First-principles data

Ag3 Pt1 (Pm-3m), Mg_Ag, sublattice concentration 1/24 by vdW-DF-cx => density of states within about 0.4 eV of the Fermi level 0.291 states/eV per atom
Cr1 V3 Zr2 (R-3m), Nb_V, sublattice concentration 1/12 by r²SCAN+SOC => density of states within about 0.4 eV of the Fermi level 1.321 states/eV per atom